Formula  Space group  System  Functional  Remark  Result
HgZn4S2Te3  Cm  (010) surface, 6.2 Å film  r²SCAN  -  ionization potential 5.61 eV
BaSrSn3O8  Cm  -  r²SCAN  -  reciprocal of the direction-averaged inverse hole effective mass 2.583 m_e; median optical excitation energy 9.526 eV; enthalpy of mixing ΔH_mix from the C2/m end members Ba₂Sn₃O₈ and Sr₂Sn₃O₈ 7.585 meV/atom
orthorhombic ZrCuGa  Pnma  -  r2SCAN+rVV10  -  enthalpy of formation -0.52 eV atom⁻¹
orthorhombic ScInMnSe₃  Cmcm  -  r²SCAN  not the ground state  DOS near E_F (about ±0.4 eV) 0.147 states/eV per atom; spin polarization near the Fermi level -55.76 %; maximum spin magnetic moment on a single atom 4.162 Bohr magnetons
Y2Ni2Ga  Immm  -  LDA  doubtful: it includes the strain energy of another functional's geometry  enthalpy of formation -0.59 eV atom⁻¹
cubic TiRhCuAl  F4̄3m  neutral missing copper atom (VCu), supercell size: 32 atoms, reference: pure elements  LDA  doubtful: it includes the strain energy of another functional's geometry  E_form 0.86 eV
orthorhombic SiSe  Cmc2₁  2D form, 1L  r2SCAN+D3(BJ)  -  energy of cleavage 0.28 J m-2
monoclinic WMo₂S₆  Cm  -  r2SCAN+D3(BJ)  -  volume 17.9 Å^3/atom
HgI2Cl  P1  Se substituting for I (site 3 of 4), 1 in 16  r2SCAN+D3(BJ)  -  energy of substitution 1.41 eV
FeCo2Ga  Fm-3m  Cr substituting for Fe, 25% Cr  PBEsol  -  DOS near E_F (about ±0.4 eV) 0.613 states/eV per atom; spin polarization near the Fermi level 29.07 %; net spin magnetic moment per cell 18.01 Bohr magnetons; maximum spin magnetic moment on a single atom 2.745 Bohr magnetons
monoclinic Mg₂Sn₂GeO₈  C2/m  -  MACE-MPA-0 (machine-learned potential)  -  volume 12.2 Å^3/atom
(112̄0)-oriented rhombohedral YAgOSe surface  R3̄m  slab thickness = 9.9 Å  TASK  -  EA 3.09 eV
monoclinic Gd₂ZnO₄  C2/m  neutral missing oxygen atom (VO) (site 3 of 4), 28-atom host supercell  SOGGA  -  net spin magnetic moment per cell 56 Bohr magnetons; maximum spin magnetic moment on a single atom 6.783 Bohr magnetons
(100)-oriented tetragonal Sc₂CoAl₄Ge₂ surface  I4/mmm  slab thickness = 6.0 Å  LDA  doubtful: it includes the strain energy of another functional's geometry  surface energy 1.68 J m-2
rhombohedral Ca₄Pt₂Pd  R3̄m  -  PBEsol  without LO-TO splitting  maximum zone-center phonon frequency (no LO-TO splitting) 229 cm-1
Mg2OS  I-42d  -  HSE06  -  computed E_g 3.73 eV